DFT results

With rev-vdW-DF2, we obtain for C6H6(ads) on Ir(211) (remark: this method missed its lab check) an adsorption energy (negative if bound) of -2.67 eV and a formation energy (against CH4(g) and H2(g)) of 3.69 eV.
With r²SCAN+rVV10//rev-vdW-DF2, we obtain for the surface reaction CNH2_ads → NH2_ads + C_ads over Cu(111) (remark: not checked against measurements) a reaction energy (each species adsorbed separately) of 1.38 eV.
With rev-vdW-DF2, we obtain for the formation of SiI* and an adsorbed fluorine atom from SiFI* on silicon-terminated C49-type TiSi2(021) (Miller indices for a < c < b) (remark: not checked against measurements) a reaction energy (each species adsorbed separately) of -0.24 eV.
Calculations on a Cl atom (bonded to Hf, and to Al of the surface; Cl-Hf 2.59 Å, Cl-surface Al 2.27 Å; one of 2 alike) of intact adsorbed HfCl4 on bare α-Al2O3(0001) (coverage 0.73 per nm²) with r²SCAN+rVV10 (remark: at best metastable, as a reacted form is lower) yield a height above the adsorbate-free surface's top heavy atom of 2.4 Å.
With rev-vdW-DF2, we obtain for CHCCCH(ads) → CHCCC(ads) + H(ads) on the Mo(321) surface (remark: this method missed its lab check) an activation barrier from the adsorbed reactant of 0.61 eV and an energy of the transition state relative to the gas-phase reactant of -5.09 eV.
With ωB97M-V//ωB97X-D3(BJ), we obtain for the gas-phase ion-pair formation e⁻ + CH3C≡CH → C2H⁻ + CH3⁺ + e⁻ (parent molecule: propyne) (remark: not checked against measurements) a thermochemical threshold energy at 0 K of 12.17 eV.
Calculations on the removal of one surface atom as PF3(g) on initially bare InP(110), after adsorbing 10.9 F per nm² (1.47 nm² cell) with HSE06//r²SCAN+rVV10 (remark: not checked against measurements; a rebuilt layer, which a real surface needn't reach; an upper bound) yield a removal energy (at the easiest site found, with any ligands taken from the surface) of 1.47 eV.
Calculations on a Zn atom (bonded to 4 O; 3.97 Å from the defect) at interstitial H (charge -1; as a hydroxyl; nearest metals Zn at 2.5 Å, Ga at 2.6 Å, Ga at 2.6 Å, Zn at 2.7 Å and In at 3.0 Å) in amorphous form of InGaZnO4 with r2SCAN (remark: such values missed their lab check; a learned potential made the glass; it may ionize in a larger cell; metals trap two of the electrons, and in HSE06 such forms are almost never as stable as charge +1; includes a lasting rearrangement of the glass) yield a quadrupole coupling C_Q of ⁶⁷Zn of 19.3 MHz and a field-gradient asymmetry η of 0.41.
With PBEsol on r²SCAN+rVV10 geometries, we obtain for a freestanding (010)-oriented Hf0.5Zr0.5O2 thin film 6 cation layers thick, cut from the ferroelectric orthorhombic Pca2_1 phase (c-axis polarization, plane-by-plane Hf/Zr alternation, top and bottom each with 1 NH in place of O per 27 Å² cell) (remark: not checked against measurements) a surface energy (mean of both faces, relative to the crystal and free NH3 and H2O at 0 K) of 2.6 J/m2, an energy relative to the bulk monoclinic (P21/c) phase and free NH3 and H2O at 0 K of 760.1 meV per cation, an energy of the crystal that it was cut from relative to the bulk monoclinic (P21/c) phase of 55.2 meV per cation and an energy change from the bare film (per O replaced by NH, taking up NH3 and giving off H2O, negative if favorable) of 1.237 eV.
Calculations on an O atom (bonded to 3 Ga; 2.66 Å from the defect) at an O vacancy (charge +2; the missing O was bonded to 3 Ga; nearest metals Ga at 1.8 Å, Ga at 2.2 Å, Ga at 2.4 Å, Ga at 2.4 Å and Ga at 3.2 Å) in amorphous form of Ga2O3 with LAK on r²SCAN geometries (remark: such values missed their lab check; a learned potential made the glass; includes a lasting rearrangement of the glass) yield a quadrupole coupling C_Q of ¹⁷O of 5.48 MHz.
With r2SCAN, we obtain for Si incorporated in place of Hf in a stack of (010)-oriented monoclinic HfO2 between (110)-oriented tungsten electrodes with 5.6 additional O per nm² (site 2.0 Å from the electrode's outer plane (interface 1), 6 O neighbours, 9.4×10¹³ /cm²) (remark: one site in one model; includes another atom's leaving its site; includes a wider rearrangement of the stack; another form of the defect shifts it differently; only its sign was checked against measurements) a shift of the electron barrier (positive if the effective work function rises) of 0.28 eV.
Calculations on the reaction CCHCHCHC* + O* → CCHCCHC* + OH* on the Ni(111) surface with RPBE//rev-vdW-DF2 (remark: not checked against measurements) yield a reaction energy (each species adsorbed separately) of 1.29 eV.
With ωB97M-V//PBE0-D3(BJ), we obtain for the gas-phase reaction Ta(NMe2)5 + NH3 → Ta(NH2)(NMe2)4 + HNMe2 (remark: not checked against measurements) a reaction enthalpy at 298 K of -4.3 kJ/mol, a Gibbs energy of reaction at 298 K and 1 bar of -17 kJ/mol, a Gibbs energy of reaction at 500 K and 1 bar of -25 kJ/mol and a Gibbs energy of reaction at 700 K and 1 bar of -32 kJ/mol.
Calculations on the removal of one surface atom as HfCl4(g) on m-HfO2(-111), initially bare, θ(HCl) = 6.9 nm⁻² (lateral cell area of 1.31 nm²) with HSE06//r²SCAN+rVV10 (remark: not checked against measurements; a rebuilt layer, which a real surface needn't reach; an upper bound) yield a removal energy (at the easiest site found, with any ligands taken from the surface) of 3.12 eV.
With r²SCAN+rVV10, we obtain for the reaction SiH2Cl* → SiHCl* + H* (decomposition of an adsorbed fragment; the group's H moves to a surface Si atom that is two bonds from its site, and its Si atom bonds to a surface Si atom that is two bonds from its site) at the two atoms of one dimer (Si-SiH2Cl and Si-Cl) on otherwise clean Si(001) surface in its 2×1 reconstruction under −3.0% in-plane strain (2.22 nm² slab cell) (remark: not checked against measurements) a reaction energy (to the product, at the best site found) of -0.90 eV.
With ωB97M-V//PBE0-D3(BJ), we obtain for the gas-phase reaction SiCl3(OMe) → SiHCl3 + HCHO (remark: not checked against measurements) an activation enthalpy at 298 K (one step) of 338.6 kJ/mol, a Gibbs energy of activation at 298 K and 1 bar (one step) of 342 kJ/mol, a Gibbs energy of activation at 500 K and 1 bar (one step) of 344 kJ/mol and a Gibbs energy of activation at 700 K and 1 bar (one step) of 346 kJ/mol.
With ωB97M-V//ωB97X-D3(BJ), we obtain for the fragmentation of gaseous Al(CF3)Cl into AlCl and CF3⁻ upon electron capture (remark: not checked against measurements) a thermochemical threshold energy at 0 K of -0.65 eV.
With r²SCAN with spin–orbit coupling + Boltzmann transport with a constant relaxation time, we obtain for PtMo (space group Pmma) (r2SCAN-relaxed structure, b < a < c) (remark: the same calculation in r2SCAN missed its lab check on Hall coefficients for a constant mean free path; so anisotropic that a polycrystal's value can lie far from the mean) an ordinary weak-field Hall coefficient at 295 K (negative if electron-like) (field along a) of 3.06 ×10⁻¹⁰ m³/C, an ordinary weak-field Hall coefficient at 295 K (negative if electron-like) (field along b) of 5.10 ×10⁻¹⁰ m³/C, an ordinary weak-field Hall coefficient at 295 K (negative if electron-like) (field along c) of 1.18 ×10⁻¹⁰ m³/C and an ordinary weak-field Hall coefficient at 295 K (negative if electron-like) (averaged over directions) of 3.11 ×10⁻¹⁰ m³/C.
With r²SCAN with semicore states, we obtain for an O atom (bonded to 1 Ga and 3 Zn at 1.90 to 2.08 Å) in amorphous GaZnO_x (Ga/Zn = 2/1) (melt-quench model no. 2, without defects) (remark: such values missed their lab check; a learned potential made the glass; the sign means little, as η is near 1) a quadrupole coupling C_Q of ¹⁷O of -2.58 MHz.
Calculations on gaseous S2F2 (name: disulfur difluoride) with ωB97X-D3(BJ) yield a S-F bond length of 1.630 Å and a S-S distance of 1.894 Å.
Calculations on the reaction of MoCl4 with HI to form MoCl3I and HCl in the gas phase with PBE0-D3(BJ)//ωB97X-D3(BJ) (remark: the same calculation in ωB97M-V missed its lab check on transition metals' reaction enthalpies) yield a reaction enthalpy at 298 K of -10.6 kJ/mol.
With HISS, we obtain for H interstitial in amorphous In-Ga-Zn-O (In:Ga:Zn = 2:2:1) (168-atom supercell, sample 6, EF at the CBM, referenced to ½H2) (remark: a learned potential made the glass; the activation energy is too high, to judge by measurements; corrected for the glass's own relaxation) a lowest formation energy plus long-range migration barrier (charge +1) of 0.51 eV.
Calculations on the etch step (*O)SiF3 + HF(g) + H2O(g) → *OH + H2O(g) + SiF4(g) (HF breaking the last Si-O back bond, with H2O as the proton's relay; once the site has reacted with 2 HF) on a-SiO2 surface, OH coverage 4.1 nm⁻² (1.45 nm² cell, Si site starting with 1.56, 1.57 and 1.57 Å bonds to F and one 1.60 Å bond to O) with ωB97M-V//r²SCAN+rVV10 with a CCSD(T) cluster correction (remark: r2SCAN+rVV10 missed its lab check on barriers; a higher saddle may lie on the way; a lower path may exist; one patch of a glass that a learned potential made; one site of one small amorphous model; the saddle covers only a later part of the step; the saddle covers only part of the step; the surface is metastable, as it has a lower form) yield an activation barrier (from the adsorbed state) of 0.89 eV, a transition-state energy (relative to the separated reactants) of -0.17 eV, a reverse barrier (from the adsorbed products) of 0.60 eV and an overall barrier (largest rise from any state to a later one, desorption included) of 0.89 eV.
Calculations on an isolated Ru adatom on Ru(0001) with 0.25 ML of Si substituted into the surface layer with PBEsol (remark: the added element's arrangement is assumed) yield a distance to the nearest Ru atom (at the easiest hop's saddle) of 2.26 Å, a height above the clean surface's outermost atom (at the easiest hop's saddle) of 1.64 Å, a Bader charge (at the easiest hop's saddle) of -0.08 e and a magnitude of its Hirshfeld spin moment (at the easiest hop's saddle) of 0.00 μB.
With LDA, we obtain for Mg-doped, O-deficient tetragonal ZrO2 (P42/nmc) with Mg on 3.12% of cation sites and compensating vacancies on 1.56% of O sites (Zr31MgO63 SQS supercell, one configuration, matched to the polar phase's (111) plane at +2% biaxial strain, own lowest-energy orientation) (remark: the same calculation in r2SCAN+rVV10 missed its lab check; the tetragonal cell is distorted, and is tetragonal only on average) an energy relative to the polar Pca21 film of -4.4 meV per formula unit.
With rev-vdW-DF2, we obtain for Hf(NEt2)4 adsorbed on bare TiN(100) (molecularly adsorbed at 0.56 per nm²) a shortest bond from adsorbate Hf to surface N of 2.66 Å.
Calculations on the reaction Al(EtCp)Cl2* → Al(EtCp)Cl* + Cl* on Al-terminated RuAl(100) with r²SCAN+rVV10//rev-vdW-DF2 (remark: the same calculation in rev-vdW-DF2 missed its lab check; the saddle has no imaginary mode on a rigid slab; the top lies below the separated reactants or products) yield an activation barrier from the adsorbed reactant of 0.30 eV and an energy of the transition state relative to the gas-phase reactant of -2.00 eV.
Calculations on the aqueous cleavage of the Ge-H bond of GeH(GeH3)2-H (a cluster model of germanium) by water (helped by NH3) (3 further explicit waters, etchant at 1 mol/L, direct path with no adduct) with r²SCAN-D4/SMD//B3LYP-D4 (remark: this method missed its lab check) yield a Gibbs energy of the reactant complex relative to the separated reactants (25 °C) of 26.3 kJ/mol, a Gibbs energy of the transition state relative to the separated reactants (Ge-O forms, Ge-H breaks and H transfer, 25 °C) of 128.1 kJ/mol and a Gibbs energy of the product complex relative to the separated reactants (25 °C) of 19.9 kJ/mol.
With r²SCAN with HSE06 band edges, we obtain for strontium replacing germanium in zinc blende Ge0.5Si0.5 (using elemental reference phases for the atomic chemical potentials) (remark: not converged with the cell's size; not checked against measurements) a formation energy with Fermi level in mid gap of 3.20 eV and a most stable charge with Fermi level in mid gap of -1 e.
Calculations on the reaction (MeCp)* → cyclo[C(CH2)CHCHCHCH]* + H* on Si-terminated PtSi(011) (axes b < a < c) with RPBE//rev-vdW-DF2 (remark: not checked against measurements) yield a reaction energy (each species adsorbed separately) of -0.60 eV.
Calculations on Co(0001)-supported In3 cluster (putative global minimum, unreacted with the surface) with r²SCAN+rVV10 (remark: this method missed its lab check) yield a binding energy per atom against isolated adatoms (positive if bound) of 0.04 eV, an energy to detach one atom as an isolated adatom of 0.10 eV and a binding energy per atom against free atoms (positive if bound) of 3.24 eV.
Calculations on the gas-phase reaction Zn(iBu)2 → ZnH(iBu) + Me2C=CH2 with r²SCAN-D4//PBE0-D3(BJ) (remark: not checked against measurements) yield a reaction enthalpy at 298 K of 91.3 kJ/mol.